{"compound": "clean (112̄0) AlN", "system": "neutral Si atom on Al's site, simulation box cross-sectional area: 1.07 nm2", "method": "HSE06-D3(BJ)//r²SCAN+rVV10", "remark": "includes a rearrangement of the surface; its k-points omit Γ, so the gap may be too wide; the reference has a trapped carrier, so it depends on that one's depth", "calculated gap of the thin slab with its surface states (with Si in the fourth atomic layer) [eV]": 1.13, "highest occupied level of the slab (with Si in the fourth atomic layer, relative to vacuum) [eV]": -3.39, "lowest unoccupied level of the slab (with Si in the fourth atomic layer, relative to vacuum) [eV]": -2.26}
{"compound": "gas-phase reaction Al(N(CH3)2)2(hfac) → AlH(N(CH3)2)(hfac) + CH3NCH2", "system": "hfac: hexafluoroacetylacetonate", "method": "ωB97M-V//PBE0-D3(BJ)", "remark": "not checked against measurements", "molar enthalpy of reaction at 298 K [kJ/mol]": 167.6}